When Sc4CN (010) [C2/m, No. 12] (8.1 Å thick film) is calculated with r²SCAN, the surface energy per unit area is 1.97 J/m2. We ran SevenNet-l3i5 (machine-learned potential) on AgAu2RhSc4 (10-10) [R-3m, No. 166] (4.1 Å thick film) and found that its surface energy per unit area is 0.99 J/m2. We ran HSEsol+SOC on Au2Nb (10-10) [P6/mmm, No. 191] (16.0 Å thick film) (remark: doubtful: it includes the strain energy of another functional's geometry) and found that its surface energy per unit area is 2.50 J/m2. We ran r2SCAN+rVV10 on Ti2ZrHfN4 (110) [P4mm, No. 99] (6.6 Å thick film) and found that its surface energy per unit area is 1.72 J/m2. When the (11-20) surface of NaTbS2 [R-3m] (4.0 Å film) is calculated with SevenNet-0 (machine-learned potential), the surface energy per unit area is 0.68 J/m2. When L12 Pd3Y (111) [Pm-3m, No. 221] (4.7 Å thick film) is calculated with r2SCAN+SOC, the surface energy per unit area is 1.44 J/m2. When inverse Heusler AlFeMn2 (110) (4.0 Å thick film) is calculated with MACE-MPA-0 (machine-learned potential), the surface energy per unit area is 1.93 J/m2. When CdCu2GeS3Te (010) [Cm, No. 8] (4.0 Å thick film) is calculated with r2SCAN+SOC (remark: doubtful: it includes the strain energy of another functional's geometry), the surface energy per unit area is 0.46 J/m2. When NbTa2VC4 (11-20) [R-3m, No. 166] (4.6 Å thick film) is calculated with HSE12 (remark: doubtful: it includes the strain energy of another functional's geometry), the surface energy per unit area is 3.65 J/m2. When NiIr3 (110) [P4/mmm, No. 123] (3.8 Å thick film) is calculated with HSE06 (remark: doubtful: it includes the strain energy of another functional's geometry), the surface energy per unit area is 3.19 J/m2. When the (11-20) surface of Mg3Hf2 [R-3m] (7.9 Å film) is calculated with LDA (remark: doubtful: it includes the strain energy of another functional's geometry), the surface energy per unit area is 1.49 J/m2. When RhZnF6 (10-10) [R-3, No. 148] (5.8 Å thick film) is calculated with PET-OMat-S (machine-learned potential), the surface energy per unit area is 0.32 J/m2. When 211 MAX phase AlTa2C (11-20) (6.1 Å thick film) is calculated with PET-OMat-S (machine-learned potential), the surface energy per unit area is 2.63 J/m2. We ran r²SCAN on AlPt2Sc3 (100) [Immm, No. 71] (5.3 Å thick film) and found that its surface energy per unit area is 1.54 J/m2. When AlIn4As3Sb2 (010) [Cm, No. 8] (8.7 Å thick film) is calculated with r2SCAN+D4 (remark: doubtful: it includes the strain energy of another functional's geometry), the surface energy per unit area is 0.60 J/m2. When the (10-10) surface of Y3Pd2Ga3Ge [P-62m] (6.4 Å film) is calculated with LDA (remark: doubtful: it includes the strain energy of another functional's geometry), the surface energy per unit area is 1.67 J/m2. When the (100) surface of Sc2ZnAl2 [P4/mbm] (6.5 Å film) is calculated with SG4 (remark: doubtful: it includes the strain energy of another functional's geometry), the surface energy per unit area is 1.64 J/m2. When Cu2SiSe3 (100) [Imm2, No. 44] (11.7 Å thick film) is calculated with vdW-DF3-opt1 (remark: doubtful: it includes the strain energy of another functional's geometry), the surface energy per unit area is 0.35 J/m2. When CdRbGeAs2 (001) [P-1, No. 2] (12.2 Å thick film) is calculated with PBEsol, the surface energy per unit area is 0.56 J/m2. We ran HSE06 on the (100) surface of CeNi2P2 [I4/mmm] (5.8 Å film) (remark: doubtful: it includes the strain energy of another functional's geometry) and found that its surface energy per unit area is 1.71 J/m2. When Pd3Te4 (10-11) [R-3m, No. 166] (10.5 Å thick film) is calculated with PET-OMAD-S (machine-learned potential), the surface energy per unit area is 0.65 J/m2. When YLaMg (100) [I4mm, No. 107] (9.4 Å thick film) is calculated with HSEsol (remark: doubtful: it includes the strain energy of another functional's geometry), the surface energy per unit area is 0.91 J/m2. When the (010) surface of CsRbHOCl [Cm] (10.8 Å film) is calculated with r²SCAN, the surface energy per unit area is 0.38 J/m2. We ran r²SCAN on AuPtLaSi2 (100) [P4/nmm, No. 129] (12.9 Å thick film) and found that its surface energy per unit area is 1.36 J/m2.